Calculated properties

[PET-MAD-S 1.6 (machine-learned potential)] SnGeS4, sheet: mean in-plane Young's modulus of the sheet = 71.06 N/m
[PET-OMAD-S (machine-learned potential)] WTe2, 2D sheet: mean in-plane Young's modulus of the sheet = 89.77 N/m
[PBE+D4] As, 2D sheet: mean in-plane Young's modulus of the sheet = 37.46 N/m
[DFT-r2SCAN] MnPS3, 2D sheet (remark: not the ground state): mean in-plane Young's modulus of the sheet = 63.55 N/m, largest spin moment on one atom = 4.402 μB